Relaxed structures from a DFT study of an O vacancy near the interface of HfO2 on GaN(0001)

They can include metastable forms and reference structures, such as a clean host or a free molecule. Learned potentials proposed many of the starting structures, and made any amorphous part.

A periodic cell (Ga75H4Hf36N75O72), relaxed in r2SCAN:
262
Lattice="11.4785 0 0 -0.4415 11.47 0 0.3635 -0.1144 23.3649" pbc="T T T"
N 6.685 0.416 0.072
N 8.952 2.601 0.103
N 5.763 3.404 0.081
N 2.553 3.974 0.125
N 10.97 4.727 0.147
N 1.79 7.018 0.148
N 10.21 7.884 0.091
N 1.025 10.246 0.116
N 0.553 1.581 0.181
N 4.878 6.433 0.162
N 6.893 8.665 0.191
N 7.984 5.657 0.275
N 9.317 10.927 0.306
N 3.662 0.947 0.405
Ga 4.359 4.591 0.713
Ga 0.526 8.433 0.703
Ga 8.765 9.095 0.699
Ga 8.464 0.844 0.777
Ga 10.73 2.912 0.831
Ga 7.536 3.796 0.775
Ga 1.242 5.254 0.807
Ga 9.817 6.109 0.818
Ga 3.503 7.64 0.841
Ga 5.714 10.093 0.813
Ga 5.378 1.652 0.861
Ga 2.228 2.189 0.898
Ga 2.828 10.557 0.851
Ga 6.599 6.876 0.968
Ga -0.341 11.382 0.98
N 8.442 0.763 2.743
N 4.422 4.587 2.72
N 0.482 8.401 2.705
N 8.844 9.143 2.703
N 5.36 1.555 2.799
N 2.247 2.263 2.834
N 10.663 3.008 2.797
N 7.559 3.823 2.751
N 1.339 5.324 2.767
N 9.758 6.106 2.775
N 3.554 7.648 2.788
N 5.772 9.978 2.771
N 2.699 10.677 2.815
N 6.648 6.868 2.861
N 11.079 11.416 2.878
Ga 6.683 0.279 3.415
Ga 3.593 0.998 3.419
Ga 8.882 2.539 3.405
Ga 5.779 3.349 3.392
Ga 2.678 4.066 3.405
Ga 11.065 4.808 3.417
Ga 8.004 5.593 3.431
Ga 4.861 6.348 3.417
Ga 1.772 7.115 3.39
Ga 10.192 7.901 3.374
Ga 7.099 8.68 3.406
Ga 4.025 9.423 3.439
Ga 0.945 10.141 3.442
Ga 9.283 10.916 3.405
Ga 0.485 1.749 3.468
N 5.788 3.317 5.348
N 10.193 7.891 5.348
N 6.682 0.24 5.36
N 3.585 0.997 5.367
N 0.479 1.762 5.406
N 8.881 2.53 5.369
N 2.686 4.069 5.364
N 11.072 4.823 5.379
N 7.994 5.599 5.381
N 4.886 6.363 5.366
N 1.794 7.118 5.357
N 7.109 8.659 5.362
N 4.027 9.407 5.381
N 0.929 10.161 5.391
N 9.305 10.929 5.36
Ga 11.512 -0.03 6.005
Ga 8.443 0.741 6.01
Ga 5.357 1.518 5.97
Ga 2.256 2.275 5.989
Ga 10.641 3.046 6.035
Ga 7.558 3.809 5.995
Ga 4.456 4.579 5.989
Ga 1.358 5.337 6.01
Ga 9.761 6.111 6.014
Ga 6.657 6.877 6.002
Ga 3.558 7.628 6.008
Ga 0.471 8.382 6.022
Ga 8.871 9.155 6.023
Ga 5.79 9.928 6.008
Ga 2.699 10.682 6.004
N 5.369 1.498 7.908
N 2.261 2.274 7.932
N 7.571 3.801 7.945
N 4.471 4.575 7.931
N 2.697 10.679 7.949
N 11.517 -0.015 7.957
N 8.451 0.725 7.964
N 10.655 3.05 8.007
N 1.363 5.336 7.977
N 9.761 6.105 7.978
N 6.658 6.879 7.965
N 3.558 7.627 7.966
N 0.467 8.382 7.98
N 8.876 9.158 7.981
N 5.786 9.916 7.953
Ga 3.602 1.005 8.537
Ga 5.791 3.279 8.531
Ga 6.676 0.221 8.587
Ga 0.515 1.752 8.603
Ga 8.877 2.506 8.585
Ga 2.712 4.052 8.552
Ga 11.079 4.848 8.646
Ga 7.986 5.597 8.583
Ga 4.888 6.357 8.596
Ga 1.799 7.121 8.617
Ga 7.11 8.666 8.637
Ga 4.026 9.412 8.596
Ga 0.92 10.182 8.572
Ga 9.335 10.93 8.646
Ga 10.178 7.883 8.655
N 6.685 0.205 10.53
N 3.628 1.01 10.458
N 5.801 3.259 10.454
N 2.751 4.038 10.488
N 7.966 5.586 10.532
N 4.015 9.417 10.549
N 0.917 10.193 10.507
N 0.551 1.762 10.575
N 8.881 2.482 10.554
N 4.864 6.357 10.56
N 1.782 7.115 10.599
N 10.17 7.879 10.615
N 7.101 8.682 10.588
N 9.362 10.934 10.61
N 11.093 4.856 10.659
Ga 2.356 2.267 11.133
Ga 10.66 3.027 11.085
Ga 7.536 3.781 11.052
Ga 4.514 4.53 11.126
Ga 6.655 6.895 11.136
Ga 0.452 8.444 11.139
Ga 2.692 10.719 11.078
Ga 8.426 0.67 11.174
Ga 5.381 1.498 11.154
Ga 1.458 5.277 11.154
Ga 3.551 7.657 11.193
Ga 11.563 -0.022 11.267
Ga 9.687 6.116 11.306
Ga 5.754 9.945 11.271
Ga 8.862 9.159 11.355
O 10.59 2.795 12.936
O 7.511 3.663 12.917
O 4.811 4.227 12.944
H 8.844 9.241 12.904
O 2.491 11.029 12.858
O 5.354 1.296 12.953
O 2.497 2.389 13.023
O 2.077 5.264 12.962
O 6.409 6.898 12.974
O 0.622 8.614 13.012
O 0.32 0.081 13.136
O 8.295 0.606 13.094
O 9.239 6.209 13.08
O 3.384 7.868 13.077
O 5.614 9.937 13.126
Hf 8.807 2.461 13.915
Hf 1.543 7.037 13.912
Hf 0.697 1.935 13.996
Hf 6.469 5.106 14.078
Hf 3.917 0.825 14.157
Hf 5.141 8.04 14.167
Hf 1.233 10.196 14.338
Hf 3.376 4.352 14.357
O 4.716 6.038 14.609
Hf 6.885 11.082 14.633
O 11.452 5.971 14.689
O 6.838 8.995 14.929
Hf 9.44 6.169 15.021
O 1.883 0.796 15.145
O 8.928 4.091 15.068
O 3.094 10.433 15.148
O 1.493 3.406 15.22
O 10.461 1.841 15.379
O 3.987 2.536 15.448
O 5.566 0.394 15.524
O 7.757 1.687 15.526
O 2.43 5.907 15.462
O 1.47 8.273 15.497
O 7.439 6.321 15.557
O 6.03 4.093 15.756
O -0.137 10.152 15.81
O 8.57 10.71 15.839
O 4.322 8.38 16.101
O 9.718 7.926 16.216
Hf 0.71 4.945 16.349
Hf 7.861 8.819 16.599
Hf 10.711 0.167 16.67
Hf 5.982 2.22 16.703
O 10 5.234 16.843
Hf 4.216 10.397 16.831
Hf 9.357 3.12 16.921
Hf 2.536 2.205 17.042
Hf 3.015 7.167 17.015
O 6.269 10.164 17.082
Hf 0.04 8.594 17.194
O 4.611 5.818 17.298
O 2.4 4.31 17.423
Hf 6.629 5.434 17.404
O 0.837 1.201 17.526
O 7.519 3.427 17.583
O 0.712 6.58 17.56
O 3.561 0.496 17.651
O 11.386 3.611 17.656
O 6.941 7.473 17.857
O 2.046 8.889 17.894
O 9.814 1.409 18.054
O 4.434 2.843 18.097
O 10.69 10.206 18.215
O 6.091 0.883 18.319
O 8.251 9.567 18.608
O 8.442 5.73 18.811
O 4.444 9.809 18.803
Hf 3.738 4.771 18.879
Hf 10.421 5.562 18.855
O 3.239 6.84 19.082
O 10.315 7.613 19.127
Hf 6.396 10.535 19.119
Hf 11.572 2.228 19.191
O 5.839 4.842 19.222
O 2.242 2.46 19.303
Hf 4.274 1.133 19.577
O 10.065 3.654 19.643
Hf 8.031 7.581 19.6
Hf 2.922 8.935 19.78
Hf 9.668 10.468 19.946
O 1.819 4.981 20.288
O 6.5 8.844 20.322
O 2.349 10.779 20.297
O 8.356 0.118 20.4
O 11.352 0.605 20.409
O 5.704 0.001 20.707
O 5.557 2.454 20.654
O 1.315 7.749 20.778
O 9.047 8.759 21.013
Hf 6.194 4.34 21.09
O 4.076 4.703 21.094
O 10.212 5.828 21.068
O 6.999 6.379 21.122
O 11.241 9.838 21.188
O 0.306 2.971 21.266
O 7.962 3.313 21.263
Hf 10.846 7.818 21.297
O 3.005 1.474 21.412
Hf 2.264 3.339 21.424
N 3.978 8.065 21.379
Hf 7.075 1.268 21.451
Hf 2.744 6.488 21.451
Hf 1.465 -0.055 21.614
Hf 10.005 3.872 21.665
Hf 5.903 7.869 21.913
H 8.242 5.759 22.643
H 3.965 0.913 22.747
H 9.781 10.837 22.659

A periodic cell (Ga75H4Hf36N75O72, charge -1, net moment 1 μB), relaxed in r2SCAN:
262
Lattice="11.4785 0 0 -0.4415 11.47 0 0.3635 -0.1144 23.3649" pbc="T T T"
N 8.932 2.529 0.031
N 4.845 6.204 0.044
N 6.705 0.365 0.062
N 5.817 3.272 0.05
N 2.579 3.868 0.146
N 10.978 4.681 0.096
N 10.268 7.841 0.118
N 0.542 1.519 0.154
N 8.039 5.571 0.239
N 1.87 7.017 0.176
N 4.061 9.403 0.163
N 0.928 10.229 0.222
N 7.097 8.621 0.271
N 3.634 0.933 0.366
N 9.316 10.884 0.352
Ga 4.379 4.468 0.731
Ga 1.292 5.223 0.724
Ga 6.572 6.873 0.692
Ga 0.572 8.378 0.737
Ga 5.886 9.959 0.74
Ga 8.458 0.783 0.786
Ga 10.706 2.874 0.77
Ga 7.565 3.748 0.767
Ga 9.833 6.065 0.812
Ga 3.658 7.554 0.768
Ga 8.834 9.031 0.795
Ga 5.386 1.544 0.87
Ga 2.214 2.154 0.911
Ga 2.7 10.599 0.885
Ga -0.398 11.348 1.046
N 7.576 3.767 2.741
N 4.444 4.504 2.728
N 1.358 5.275 2.728
N 6.655 6.802 2.732
N 3.603 7.591 2.741
N 0.516 8.353 2.735
N 5.801 9.931 2.746
N 8.456 0.721 2.758
N 5.364 1.492 2.804
N 2.246 2.205 2.846
N 10.669 2.964 2.757
N 9.78 6.062 2.768
N 8.908 9.103 2.784
N 2.711 10.636 2.823
N 11.082 11.39 2.932
Ga 7.111 8.597 3.331
Ga 6.694 0.209 3.407
Ga 3.602 0.954 3.435
Ga 8.896 2.498 3.403
Ga 5.802 3.285 3.39
Ga 2.688 4.02 3.389
Ga 11.088 4.766 3.387
Ga 7.994 5.568 3.37
Ga 4.911 6.295 3.362
Ga 1.828 7.062 3.352
Ga 10.231 7.845 3.401
Ga 4.064 9.366 3.392
Ga 9.288 10.877 3.449
Ga 0.484 1.723 3.482
Ga 0.955 10.099 3.458
N 4.91 6.32 5.339
N 1.819 7.079 5.341
N 7.123 8.611 5.334
N 6.696 0.202 5.362
N 3.598 0.963 5.38
N 0.487 1.736 5.421
N 8.896 2.497 5.373
N 5.806 3.272 5.35
N 2.7 4.032 5.359
N 11.088 4.785 5.364
N 8.007 5.563 5.35
N 10.216 7.847 5.372
N 4.042 9.37 5.357
N 0.942 10.129 5.407
N 9.314 10.899 5.397
Ga 8.449 0.712 6.02
Ga 5.375 1.479 5.975
Ga 2.269 2.244 5.991
Ga 10.65 3.02 6.04
Ga 7.572 3.783 5.987
Ga 4.475 4.545 5.971
Ga 1.373 5.304 5.995
Ga 9.769 6.067 6.001
Ga 6.674 6.839 5.981
Ga 3.585 7.588 5.981
Ga 0.495 8.34 6.019
Ga 8.877 9.111 6.012
Ga 5.81 9.881 5.986
Ga 2.721 10.64 5.997
Ga 11.082 11.41 6.016
N 5.384 1.473 7.918
N 2.273 2.247 7.938
N 7.58 3.78 7.948
N 4.487 4.548 7.926
N 5.8 9.892 7.946
N 2.714 10.653 7.945
N 11.526 -0.035 7.97
N 8.458 0.706 7.976
N 10.66 3.031 8.018
N 1.373 5.31 7.974
N 9.767 6.076 7.976
N 6.674 6.85 7.96
N 3.576 7.602 7.953
N 0.479 8.357 7.984
N 8.886 9.133 7.983
Ga 3.617 0.977 8.538
Ga 5.805 3.255 8.542
Ga 2.727 4.03 8.543
Ga 6.687 0.196 8.599
Ga 0.522 1.737 8.604
Ga 8.881 2.486 8.597
Ga 7.997 5.572 8.595
Ga 4.904 6.332 8.586
Ga 1.817 7.098 8.604
Ga 10.183 7.854 8.65
Ga 7.119 8.64 8.628
Ga 4.042 9.386 8.589
Ga 0.936 10.162 8.563
Ga 11.087 4.831 8.651
Ga 9.339 10.908 8.65
N 6.698 0.194 10.55
N 3.642 0.988 10.462
N 5.813 3.24 10.475
N 2.766 4.023 10.482
N 4.026 9.405 10.548
N 0.929 10.19 10.499
N 0.552 1.762 10.579
N 8.881 2.47 10.567
N 7.974 5.571 10.556
N 4.876 6.344 10.558
N 1.792 7.106 10.589
N 10.168 7.858 10.62
N 7.109 8.67 10.583
N 9.362 10.926 10.622
N 11.095 4.854 10.674
Ga 2.369 2.25 11.12
Ga 10.654 3.024 11.092
Ga 7.543 3.766 11.093
Ga 4.526 4.519 11.132
Ga 1.471 5.264 11.143
Ga 6.661 6.888 11.14
Ga 0.455 8.438 11.107
Ga 2.701 10.704 11.095
Ga 8.434 0.667 11.219
Ga 5.386 1.477 11.182
Ga 3.561 7.645 11.187
Ga 11.57 -0.027 11.251
Ga 5.766 9.931 11.269
Ga 9.683 6.107 11.352
Ga 8.866 9.149 11.356
O 10.562 2.831 12.946
O 2.109 5.282 12.931
H 8.838 9.226 12.907
O 2.505 11.015 12.88
O 5.354 1.275 12.988
O 2.516 2.348 12.999
O 7.544 3.687 12.967
O 4.853 4.261 12.954
O 6.438 6.936 12.983
O 0.602 8.641 12.972
O 0.327 0.107 13.115
O 8.294 0.634 13.147
O 9.204 6.203 13.146
O 3.387 7.882 13.064
O 5.64 9.933 13.13
Hf 1.529 7.057 13.854
Hf 0.69 1.975 13.955
Hf 8.817 2.476 14.008
Hf 6.508 5.158 14.097
Hf 3.894 0.848 14.196
Hf 5.146 8.082 14.164
Hf 1.188 10.214 14.319
Hf 3.415 4.394 14.368
O 4.762 6.079 14.619
O 11.444 6.004 14.678
Hf 6.827 11.104 14.682
O 6.794 9.031 15.029
O 1.519 3.498 15.083
Hf 9.456 6.169 15.086
O 1.825 0.885 15.186
O 8.96 4.125 15.177
O 2.994 10.513 15.215
O 10.445 1.823 15.361
O 2.453 5.97 15.379
O 1.428 8.328 15.413
O 3.968 2.571 15.47
O 5.521 0.395 15.578
O 7.7 1.72 15.568
O 7.457 6.377 15.659
O 6.024 4.133 15.756
O 11.258 10.192 15.757
O 4.285 8.428 16.043
O 8.444 10.731 15.971
Hf 0.757 4.959 16.326
O 9.676 7.926 16.333
Hf 10.651 0.187 16.663
Hf 5.95 2.281 16.674
Hf 7.745 8.804 16.753
O 10.172 5.219 16.94
Hf 3.011 7.193 16.942
Hf 2.358 2.24 16.991
Hf 4.017 10.376 16.959
Hf 9.39 3.214 17.086
Hf 0.007 8.633 17.145
O 6.063 10.131 17.205
O 2.472 4.377 17.316
O 4.572 5.872 17.281
O 0.174 3.33 17.374
O 0.863 6.681 17.416
Hf 6.569 5.525 17.46
O 3.594 0.688 17.645
O 0.864 0.983 17.629
O 7.531 3.589 17.637
O 2.17 9.101 17.694
O 6.684 7.558 17.989
O 9.806 1.45 18.089
O 4.56 3.027 18.141
O 10.542 10.21 18.175
O 6.152 1.028 18.375
O 8.076 9.651 18.695
O 8.509 6.172 18.794
Hf 3.701 4.824 18.871
Hf 10.404 5.89 18.88
Hf 11.587 2.229 19.143
O 3.215 6.97 19.075
O 10.914 7.823 19.126
O 4.222 10.055 19.051
Hf 6.329 10.694 19.131
O 2.286 2.584 19.208
O 5.822 5.112 19.333
O 10.136 3.807 19.37
Hf 4.343 1.446 19.515
Hf 2.503 8.795 19.703
Hf 7.503 7.638 19.95
Hf 9.613 10.489 19.932
O 1.891 5.058 20.145
O 8.328 0.215 20.448
O 11.406 0.596 20.363
O 6.162 9.063 20.546
O 5.659 2.566 20.657
O 5.63 0.139 20.835
O 9.022 8.663 20.848
O 10.296 5.881 21.006
O 1.36 7.688 21.018
O 2.541 10.353 21.049
O 4.055 4.642 21.062
O 0.256 3.017 21.151
O 8.013 3.43 21.218
Hf 6.157 4.549 21.241
O 11.184 9.874 21.222
O 2.906 1.465 21.27
O 7.195 6.261 21.289
Hf 2.214 3.451 21.408
Hf 10.847 7.871 21.354
Hf 2.826 6.394 21.535
Hf 4.541 9.726 21.481
Hf 7.16 1.484 21.554
Hf 10 3.953 21.561
Hf 1.434 -0.016 21.746
H 8.286 5.682 22.605
H 3.935 0.94 22.713
H 9.787 10.761 22.706

A periodic cell (Ga75H4Hf36N75O72, charge -1, net moment 1 μB), relaxed in r2SCAN:
262
Lattice="11.4785 0 0 -0.4415 11.47 0 0.3635 -0.1144 23.3649" pbc="T T T"
N 6.734 0.493 0.037
N 8.974 2.626 0.1
N 5.746 3.433 0.082
N 2.56 3.962 0.139
N 10.97 4.73 0.146
N 1.759 6.99 0.136
N 10.221 7.883 0.089
N 0.976 10.255 0.093
N 0.56 1.591 0.183
N 4.842 6.5 0.184
N 6.973 8.642 0.208
N 7.984 5.653 0.277
N 9.317 10.934 0.31
N 3.669 0.871 0.408
Ga 4.353 4.64 0.717
Ga 0.534 8.43 0.697
Ga 8.786 9.092 0.712
Ga 5.741 10.109 0.708
Ga 8.483 0.869 0.765
Ga 5.372 1.649 0.838
Ga 10.745 2.922 0.835
Ga 7.532 3.798 0.768
Ga 1.244 5.249 0.807
Ga 9.817 6.114 0.816
Ga 2.822 10.425 0.842
Ga 2.256 2.155 0.889
Ga 3.436 7.789 0.853
Ga 6.598 6.888 0.968
Ga -0.346 11.388 0.977
N 8.453 0.767 2.737
N 7.564 3.822 2.75
N 4.428 4.587 2.725
N 0.489 8.396 2.708
N 8.862 9.145 2.717
N 5.783 9.977 2.732
N 5.366 1.554 2.785
N 2.258 2.257 2.83
N 10.671 3.008 2.802
N 1.342 5.319 2.772
N 9.763 6.105 2.777
N 3.559 7.631 2.827
N 2.705 10.671 2.822
N 6.653 6.864 2.868
N -0.391 11.416 2.879
Ga 6.686 0.267 3.386
Ga 3.602 0.985 3.404
Ga 8.886 2.539 3.4
Ga 5.782 3.344 3.381
Ga 2.684 4.061 3.396
Ga 11.071 4.809 3.416
Ga 8.006 5.594 3.426
Ga 4.863 6.348 3.417
Ga 1.784 7.112 3.393
Ga 10.202 7.9 3.377
Ga 7.099 8.687 3.385
Ga 4.041 9.417 3.424
Ga 0.956 10.137 3.437
Ga 9.29 10.919 3.402
Ga 0.497 1.747 3.462
N 6.687 0.238 5.346
N 5.793 3.313 5.344
N 3.591 0.995 5.363
N 0.485 1.76 5.406
N 8.886 2.529 5.37
N 2.691 4.066 5.363
N 11.076 4.82 5.382
N 8 5.596 5.382
N 4.895 6.357 5.376
N 1.795 7.114 5.368
N 10.198 7.888 5.354
N 7.114 8.658 5.356
N 4.037 9.407 5.381
N 0.932 10.158 5.394
N 9.31 10.93 5.362
Ga 8.444 0.739 6.002
Ga 5.364 1.513 5.959
Ga 2.264 2.272 5.982
Ga 10.646 3.042 6.03
Ga 7.561 3.807 5.99
Ga 4.462 4.575 5.984
Ga 1.363 5.333 6.008
Ga 9.765 6.109 6.013
Ga 6.663 6.878 5.997
Ga 3.566 7.627 5.999
Ga 0.476 8.38 6.022
Ga 8.874 9.153 6.015
Ga 5.797 9.927 5.999
Ga 2.707 10.679 5.994
Ga 11.076 11.438 6.001
N 5.373 1.494 7.904
N 2.265 2.271 7.93
N 7.573 3.799 7.944
N 4.475 4.571 7.932
N 2.7 10.677 7.945
N 11.52 -0.016 7.957
N 8.452 0.723 7.961
N 10.657 3.047 8.008
N 1.367 5.332 7.98
N 9.764 6.103 7.98
N 6.663 6.877 7.966
N 3.562 7.625 7.965
N 0.47 8.38 7.984
N 8.879 9.156 7.98
N 5.791 9.915 7.951
Ga 3.606 1.001 8.531
Ga 5.794 3.275 8.528
Ga 2.716 4.048 8.55
Ga 6.678 0.218 8.585
Ga 0.519 1.75 8.599
Ga 8.879 2.503 8.582
Ga 11.082 4.846 8.645
Ga 7.988 5.595 8.582
Ga 4.892 6.355 8.591
Ga 1.804 7.119 8.614
Ga 7.112 8.664 8.634
Ga 4.03 9.409 8.591
Ga 0.924 10.181 8.569
Ga 9.336 10.929 8.643
Ga 10.18 7.882 8.653
N 6.686 0.203 10.531
N 3.628 1.007 10.455
N 5.802 3.256 10.454
N 2.752 4.034 10.488
N 7.967 5.583 10.533
N 4.017 9.415 10.547
N 0.918 10.191 10.505
N 0.551 1.761 10.573
N 8.881 2.478 10.553
N 4.866 6.354 10.559
N 1.784 7.112 10.598
N 10.171 7.876 10.614
N 7.103 8.681 10.588
N 9.362 10.933 10.61
N 11.094 4.853 10.661
Ga 2.357 2.263 11.133
Ga 10.66 3.024 11.083
Ga 7.537 3.778 11.053
Ga 4.516 4.528 11.126
Ga 6.656 6.893 11.136
Ga 0.454 8.442 11.135
Ga 2.693 10.716 11.078
Ga 8.426 0.668 11.178
Ga 5.38 1.495 11.152
Ga 1.46 5.274 11.153
Ga 3.553 7.655 11.193
Ga 11.565 -0.024 11.265
Ga 9.687 6.114 11.309
Ga 5.755 9.943 11.272
Ga 8.863 9.158 11.353
O 10.586 2.792 12.933
O 7.51 3.66 12.918
O 4.808 4.225 12.944
H 8.845 9.241 12.902
O 2.489 11.026 12.857
O 5.343 1.295 12.95
O 2.493 2.384 13.022
O 2.075 5.26 12.96
O 6.409 6.897 12.973
O 0.619 8.611 13.008
O 0.317 0.08 13.133
O 8.289 0.604 13.099
O 9.238 6.209 13.083
O 3.382 7.866 13.075
O 5.614 9.931 13.127
Hf 8.806 2.458 13.922
Hf 1.537 7.032 13.91
Hf 0.693 1.935 13.999
Hf 6.467 5.104 14.082
Hf 3.91 0.825 14.161
Hf 5.141 8.041 14.168
Hf 1.229 10.192 14.341
Hf 3.374 4.351 14.362
O 4.714 6.039 14.605
O 11.446 5.969 14.691
Hf 6.885 11.079 14.651
O 6.839 8.993 14.936
Hf 9.434 6.17 15.027
O 1.875 0.792 15.142
O 8.927 4.09 15.07
O 1.488 3.409 15.215
O 3.089 10.435 15.15
O 10.459 1.839 15.375
O 5.561 0.399 15.523
O 7.757 1.687 15.535
O 3.977 2.536 15.45
O 2.426 5.904 15.458
O 1.469 8.272 15.488
O 7.433 6.318 15.559
O 6.024 4.09 15.752
O -0.142 10.148 15.809
O 8.568 10.71 15.843
O 4.32 8.383 16.096
O 9.71 7.928 16.212
Hf 0.704 4.942 16.355
Hf 7.855 8.815 16.615
Hf 10.713 0.169 16.673
Hf 5.97 2.222 16.712
Hf 4.211 10.4 16.838
Hf 9.348 3.119 16.929
O 9.989 5.239 16.852
Hf 3.009 7.171 17.009
Hf 2.531 2.209 17.056
O 6.264 10.17 17.08
Hf 0.033 8.591 17.204
O 4.603 5.812 17.287
O 2.391 4.313 17.427
Hf 6.614 5.437 17.415
O 0.833 1.197 17.528
O 7.508 3.433 17.588
O 11.376 3.6 17.644
O 0.714 6.585 17.55
O 3.565 0.506 17.652
O 6.929 7.473 17.865
O 2.035 8.899 17.881
O 9.806 1.411 18.05
O 4.433 2.856 18.099
O 10.678 10.209 18.21
O 6.09 0.889 18.316
O 8.237 9.566 18.613
O 8.424 5.736 18.831
O 4.434 9.808 18.801
Hf 3.724 4.787 18.894
Hf 10.399 5.573 18.864
O 3.235 6.85 19.057
O 10.319 7.62 19.114
Hf 6.385 10.537 19.129
Hf 11.572 2.234 19.202
O 5.825 4.869 19.235
O 2.236 2.455 19.296
Hf 4.274 1.151 19.593
O 10.066 3.658 19.646
Hf 7.995 7.584 19.636
Hf 2.903 8.937 19.782
Hf 9.661 10.469 19.944
O 1.843 4.977 20.28
O 6.481 8.853 20.335
O 2.35 10.787 20.306
O 8.354 0.123 20.385
O 11.336 0.615 20.414
O 5.702 0.02 20.702
O 5.554 2.479 20.651
O 1.31 7.74 20.762
O 9.048 8.762 21.006
Hf 6.19 4.371 21.113
O 4.077 4.716 21.114
O 10.21 5.837 21.066
O 6.978 6.413 21.155
O 11.243 9.84 21.16
O 0.311 2.983 21.265
O 7.962 3.336 21.268
Hf 10.849 7.824 21.303
Hf 7.089 1.295 21.435
O 3.006 1.488 21.415
Hf 2.271 3.347 21.449
N 3.953 8.075 21.364
Hf 2.742 6.495 21.479
Hf 1.459 -0.054 21.626
Hf 10.012 3.88 21.681
Hf 5.865 7.931 21.971
H 8.235 5.773 22.65
H 9.782 10.834 22.663
H 3.985 0.828 22.752
